Formula & Case & Theory & Remark & Minimum log10 ratio of the uptake rate on Mo(110) to that on AlN at 250 °C & Minimum log10 ratio of the uptake rate on Mo(110) to that on AlN at 400 °C & Minimum log10 ratio of the uptake rate on Mo(110) to that on AlN at 550 °C & Upper limit of the common logarithm of the uptake rate on Mo(110) divided by that on AlN, 250 °C & Upper limit of the common logarithm of the uptake rate on Mo(110) divided by that on AlN, 400 °C & Upper limit of the common logarithm of the uptake rate on Mo(110) divided by that on AlN, 550 °C \\
\hline
bare Mo(110) versus AlN(0001), with NH$_2$ on three in four of the top Al atoms and NH$_3$ on the rest & initial uptake of MoO2Cl2 with no inhibitor, precursor supplied at 10 Pa & transition-state theory on optB88-vdW//r²SCAN+rVV10 (no better than guessing on published processes) & r2SCAN+rVV10 missed its lab check on sticking probabilities; first steps on ideal surfaces, not a film's selectivity; the limits are for a further step that takes 1 s or no time; this approach missed its lab check on selectivity; uptake on AlN is rough; uptake on Mo(110) may be too high & 3.0 & 3.7 & 4.0 & 6.0 & 5.9 & 5.9 \\